Calculated properties

| Compound | Symmetry | Method | Remark | Result |
|---|---|---|---|---|
| Rb2GeSi3O9 | P63/m | r2SCAN meta-GGA | - | highest phonon frequency 1181 cm-1; mean phonon frequency 460 cm-1; Debye temperature of the mean phonon frequency 882 K; widest phonon gap 171 cm-1; zero point energy 85.5 meV/atom; isochoric specific heat at 298 K 0.534 J/(g K) |
| clinopyroxene ZnSiO$_{3}$ | C2/c | r2SCAN meta-GGA | - | highest phonon frequency 1125 cm-1; highest longitudinal phonon frequency at gamma 1125 cm-1; mean phonon frequency 461 cm-1; Debye temperature of the mean phonon frequency 885 K; widest phonon gap 50 cm-1; zero point energy 85.8 meV/atom |
| Ba3Bi2FeO9 | P-3m1 | r²SCAN+U | may be too low, without LO-TO splitting | highest phonon frequency 616 cm-1 |
| BaSrCu$_{2}$Se$_{2}$F$_{2}$ | P4mm | r2SCAN meta-GGA | - | highest phonon frequency 368 cm-1; highest longitudinal phonon frequency at gamma 368 cm-1; mean phonon frequency 144 cm-1; Debye temperature of the mean phonon frequency 277 K; widest phonon gap 11 cm-1; zero point energy 26.9 meV/atom |